With PET-OMat-S (machine-learned potential), we obtain for Pd2AuSn4 [R-3m] an elastic constant C44 of 25.63 GPa, a Poisson's ratio (Hill average) of 0.379, a longitudinal speed of sound in a polycrystal of 3.369 km/s, a transverse speed of sound in a polycrystal of 1.488 km/s and an elastic Debye temperature of 176.8 K. With rVV10, we obtain for a neutral Nb vacancy (site 3 of 3) in Nb3MoS7Se [R3m] (36-atom cell) a density of states within about 0.4 eV of the Fermi level of 0.491 states/eV per atom. With DFT-HSE06, we obtain for a (001)-oriented BaPdGe surface [P213] (6.7 Å slab) (remark: doubtful: it includes the strain energy of another functional's geometry) a surface energy of 0.83 J/m2. With HSEsol, we obtain for a Zn substitutional on B (4-fold site) in α-KB3H8 (16.7% Zn doping) a calculated widest gap near the Fermi level of 3.740 eV, a calculated gap between filled and empty levels of 1.599 eV, a net spin moment of the cell of 1 μB and a largest spin moment on one atom of 0.219 μB. Calculations on ordered Zr0.5Ti0.5MoSi2 [Pmm2] with optPBE-vdW yield a density of states within about 0.4 eV of the Fermi level of 0.714 states/eV per atom. Calculations on a neutral Ga interstitial in TaZn2Ga4 [I4/mmm] (28-atom host supercell) with DFT-r2SCAN yield a density of states within about 0.4 eV of the Fermi level of 0.331 states/eV per atom. With r2SCAN+SOC, we obtain for a Lu substitutional on Sc in Sc2Si3 [Fdd2] (1 of 12 replaced) (remark: doubtful: it includes the strain energy of another functional's geometry) a substitution energy of 0.10 eV. Calculations on a neutral Co monovacancy (next to 6 Co, 7 Ga and 1 Ge) in Co6Ga5Ge [Cmmm] (36-atom host supercell) with DFT-r2SCAN yield a mean outward shift of the defect site's first shell of neighbours of -0.023 Å and a largest shift of a host atom of 0.085 Å.